DFT results

formula  symmetry  system  method  result
Ca3N2  C2/m  Si substituting for N (site 2 of 3), 1 in 12  r2SCAN+D3(BJ)-ATM  total spin moment per cell 1 Bohr magnetons; largest local spin magnetic moment μ_spin 0.377 Bohr magnetons
Nb3Si2 (100)  P4/mbm  13.4 Å film  DFT-HSE06  vacuum work function 4.24 eV
MgCd3Te4  P-43m  S substituting for Te, 1 in 16  PET-OMat-S (machine-learned potential)  substitutional energy -0.35 eV
L12 Pt3V  -  Sn atom occupying a Pt lattice site (Sn(Pt)), 1 in 24  DFT-r2SCAN  unit-cell parameter a 3.916 Å; average nearest-neighbor distance at the 12-coordinate dopant site 2.805 Å; per-atom volume change ΔV/V_0 1.316 %
gittinsite (ZrCaSi2O7)  -  Ga atom occupying a Si lattice site (Ga(Si)), 1 in 6  TASK  total spin moment per cell 1 Bohr magnetons; largest local spin magnetic moment μ_spin 0.697 Bohr magnetons
AlScO3  P2_1/m  -  r2SCAN+rVV10  ΔE_f -3.60 eV atom⁻¹
Zn5CuIr2  I4/mmm  Rh atom occupying an Ir lattice site (Rh(Ir)), 1 in 8  vdW-DF-C09  DOS within ~0.4 eV of E_F 0.339 states/eV per atom
Cd4MgS3Se2  Cm  Bi atom occupying a Cd lattice site (Bi(Cd)) (next to 4 Se), 1 in 12  SevenNet-l3i5 (machine-learned potential)  substitutional energy 1.19 eV
Ni8PtCo2  C2/m  -  EAM (force field)  average volume per atom 11.1 Å³/atom
LaRh2P2  Cmme  Hf substituting for La, 1 in 6  DFT-r2SCAN  unit-cell parameter a 5.913 Å; unit cell dimension b 5.904 Å; c 9.515 Å; average nearest-neighbor distance at the 17-coordinate dopant site 3.129 Å; per-atom volume change ΔV/V_0 -2.064 %
Sc2AgAl2  P4/mbm  Pt substituting for Ag, 1 in 6  DFT-PBEsol  substitutional energy -1.76 eV
Y2MnAsO8  I-4m2  (100) surface, 10.6 Å film  DFT-HSE06  mean nearest-neighbour distance 1.776 Å; vertical distance between the film's topmost and bottommost nuclei 9.615 Å; minimum distance between any two atoms 1.615 Å
KPtO6I  P312  (11-20) surface, 10.4 Å film  DFT-HSE06  surface energy per unit area 1.17 J m⁻²
Be2LiNaP2  P-3m1  Al atom occupying a Be lattice site (Al(Be)), 1 in 8  MACE-MPA-0 (machine-learned potential)  substitutional energy 0.27 eV
AsSeCl  C2/m  atomically thin sheet, 1 layer  HSE06+D3  theoretical electronic band gap 1.83 eV
GeSiO4  I-4  Al atom occupying a Ge lattice site (Al(Ge)), 1 in 5  SevenNet-0 (machine-learned potential)  substitutional energy -1.87 eV